First-principles data

## Nb3VGa2C2 [P3m1], point defect Ge_Ga (next to 6 Ga, 3 Nb and 3 V), 1 of 8 replaced
OFR2 results
density of states within about 0.4 eV of the Fermi level: 0.476 states/eV per atom

## TaRu3 [P63/mmc]
optB88-vdW results
density of states within about 0.4 eV of the Fermi level: 1.153 states/eV per atom

## La2Ag3Cu2 [C2/m], point defect Au_Ag (11-fold site), 1 of 12 replaced
MS-PBEl results
density of states within about 0.4 eV of the Fermi level: 0.594 states/eV per atom

## La6Au3CdCu11Sn9 [C222]
MS-B86bl results
density of states within about 0.4 eV of the Fermi level: 0.430 states/eV per atom

## Hf2Zr6AsP7 [Fmm2], small pair separation
r2SCAN+rVV10 results
density of states within about 0.4 eV of the Fermi level: 0.427 states/eV per atom

## Mg2Fe3Sn [R-3m], point defect Pb_Mg, 1 of 8 replaced
v2-sregTM results
density of states within about 0.4 eV of the Fermi level: 0.732 states/eV per atom
spin polarisation near the Fermi level: -44.67 %
net spin moment of the cell: 24.25 μB
largest spin moment on one atom: 2.173 μB

## LaY2In3 [P4/mmm], Ge substituting for In (14-fold site), 1 in 12
BEEF-vdW results
density of states within about 0.4 eV of the Fermi level: 0.740 states/eV per atom

## Rh4CuZnGa2 [P4/mmm], neutral Zn-on-Rh antisite, 32-atom cell
HSE06 results
density of states within about 0.4 eV of the Fermi level: 0.297 states/eV per atom

## YAuAgIn [Imm2]
rev-vdW-DF2 results
density of states within about 0.4 eV of the Fermi level: 0.372 states/eV per atom

## Y3Ni2AuIn3 [P31m], point defect O_i^×, 27-atom host supercell
HISS results
density of states within about 0.4 eV of the Fermi level: 0.404 states/eV per atom

## Ca2CuAu [Cmmm]
vdW-DF3-opt1 results
density of states within about 0.4 eV of the Fermi level: 0.635 states/eV per atom

## TaW2SnS8 [P3m1]
HSE06 results
density of states within about 0.4 eV of the Fermi level: 0.173 states/eV per atom

## Nb6PtAl [Pm-3], point defect Zn_Al, 1 of 4 replaced
HSE06 results
density of states within about 0.4 eV of the Fermi level: 0.901 states/eV per atom

## Ni2Au2In [C2/c]
r²SCAN results
density of states within about 0.4 eV of the Fermi level: 0.619 states/eV per atom

## Sc2Zr2Se3S3 [Pm]
GGA-PBEsol results
density of states within about 0.4 eV of the Fermi level: 0.295 states/eV per atom
shear modulus (Hill average): 36.86 GPa
Young's modulus (Hill average): 87.42 GPa
highest zone-centre vibration of the computed cell: 333.8 cm⁻¹
energy of mixing from ScZrSe3 and ScZrS3 in the P-6c2 structure: 2.951 meV/atom
Poisson's ratio (Hill average): 0.186

## Mg5Ag4Cu [P4/mmm], point defect Vac_Mg^× (site 3 of 3), 40-atom host supercell
GGA-PBEsol results
density of states within about 0.4 eV of the Fermi level: 0.297 states/eV per atom